DFT results

AgCdInS$_{3}$ (0 1 0) in Cm, monoclinic, 4.1 Å thin film
functional: HISS
electron affinity: 3.6 eV

Ca$_{3}$YAu$_{4}$ in Im-3m, cubic
functional: GGA-PBEsol
density of states within about 0.4 eV of the Fermi level: 0.621 states/eV per atom